PET-MAD-S 1.6 (machine-learned potential) run on In₄Ga₃P₆As (R3m, rhombohedral), substitutional B impurity at the Ga site (site 1 of 3), 1 out of 9 finished: substitution energy = 2.1 eV
r2SCAN+D3(BJ) run on SrSnO3 (Imma), C substituting for O (3-fold site), 1 in 18 finished: substitution energy = 7.9 eV